Calculated properties

| Formula | Space group | Method | Minimum direct band gap (evGW0) [eV] |
|---|---|---|---|
| Ba2MgAsP | Cmc21 | evGW0 from r²SCAN | 1.85 |